PET-OMat-S (machine-learned potential) predicts that orthorhombic InAl<sub>4</sub>Sb<sub>5</sub> [Imm2, orthorhombic] has a formation energy from the elements of -0.13 eV/atom.
r2SCAN gives orthorhombic Ti<sub>5</sub>W [Amm2, orthorhombic] a formation energy from the elements of 0.07 eV/atom.
r2SCAN predicts that cubic LuPt<sub>7</sub> [Fm-3m, cubic] has a formation energy from the elements of -0.54 eV/atom.
HSE06 gives monoclinic SrMg<sub>2</sub>Ti<sub>2</sub>O<sub>7</sub> [Cm, monoclinic] (ordering with Cm symmetry, 50% of pairs unlike) a formation energy from the elements of -3.03 eV/atom.